## SrMg2Pd in Cmcm
MS-B86bl results
calculated band gap: 0.0 eV

## YAlCl6 in C2, +2% biaxial strain in the (001) plane
B3LYP results
calculated band gap: 6.1 eV

## In4GaN4Sb in R3m
r2SCAN+rVV10 results
calculated band gap: 0.0 eV

## monoclinic ZrO₂, shear strain of +1.5% between the [010] and [100] directions
GW (G0W0@r2SCAN) results
calculated band gap: 5.3 eV
experimental value: unstrained ZrO2 (monoclinic, P21/c): band gap 5.83 eV (direct)

## Co₄PtNi in P6̄m2
HSEsol results
calculated band gap: 0.0 eV

## ZrSnS₂Se₂ in P3m1, +2.4% equibiaxial strain in (0001)
GLLB-SC results
calculated band gap: 1.4 eV

## BaLaTi₂S₅ in P4/mmm
DFT (r2SCAN) results
calculated band gap: 0.0 eV

## CaRhO₆Br in P312
revM11 results
calculated band gap: 7.4 eV

## SrCaO4 in C2
DFT (r2SCAN) results
calculated band gap: 3.5 eV

## MgAgAlSe₃ in Cm, under uniaxial strain of -3% in the [010] direction, other dimensions fixed
hybrid DFT (HSE06) results
calculated band gap: 1.9 eV

## Mg5BeNiS8 in Immm
GW (G0W0@HSE06) results
calculated band gap: 1.9 eV

## TiFe₂CoNi in P4mm, in the MnFe₂CoNi lattice
HISS results
calculated band gap: 0.0 eV

## Sr₂CdSb₂ in Cmc2₁
hybrid DFT (HSE06) results
calculated band gap: 1.1 eV

## CrV₂WN₄ in P6̄m2
DFT (PBEsol) results
calculated band gap: 0.0 eV

## Rb₂CdGeO₄ in I4̄
DD-RSH-CAM results
calculated band gap: 5.8 eV

## Mo₆MnFeAl₄C₄ in Cm, [010] axis strained uniaxially by +1.6%
hybrid DFT (HSE06) results
calculated band gap: 0.0 eV